CH3 adsorbed on Ru(10-15) was studied in rev-vdW-DF2, where its d(C_ads–Ru_surf), shortest equals 2.14 angstrom, its d(H_ads–Ru_surf), shortest equals 2.01 angstrom and its longest intra-adsorbate C-H bond length equals 1.15 angstrom.